Calculated properties

With DFT-r2SCAN, we obtain for Heusler Co₂HfAl (210) a vacuum work function of 4.0 eV.
With r2SCAN+rVV10, we obtain for the (100) face of cobalt niobium telluride CoNbTe₂ (P2₁/c) a vacuum work function of 4.5 eV.
With DFT-r2SCAN, we obtain for the (100) surface of TiW4Si3 (I4/mcm) a vacuum work function of 4.1 eV.
Calculations on the (110) face of MnFe₂ intermetallic (I4/mmm) with DFT-r2SCAN yield a vacuum work function of 4.6 eV.
With DFT-r2SCAN, we obtain for the (213̄2) face of nickel zinc arsenide Ni₃ZnAs₂ (P6/mmm) (NSP calculation) a vacuum work function of 4.7 eV.
With DFT-r2SCAN, we obtain for the (101) surface of MnFeSn (Pnma) a vacuum work function of 4.4 eV.
With DFT-r2SCAN, we obtain for the (101) face of tantalum nickel boride TaNiB (Pnma) (NSP calculation) a vacuum work function of 4.9 eV.
With DFT-r2SCAN, we obtain for the (01-12) surface of MgTi2CN2 (P-3m1) a vacuum work function of 3.9 eV.